Computed values

## La2O2Se (lanthanum oxyselenide) (P-3m1)
DFT (r2SCAN) results
electron effective mass in the lightest direction: 0.95 mₑ
electron effective mass in the heaviest direction: 1.13 mₑ
electron density-of-states effective mass: 1.58 mₑ
energy separation to the next conduction band at the CBM: 1.55 eV
minimum interband spacing to the next-higher band over near-edge electron states: 1.34 eV
m_h* along the lightest direction: 0.86 mₑ